First-principles data

crystal; theory; remark; activation energy from the adsorbed reactant [eV]
the reaction CH2* → CH* + H* on Ir(111); rev-vdW-DF2; "this method missed its lab check; the saddle is mainly another motion than the bond's breaking"; 0.07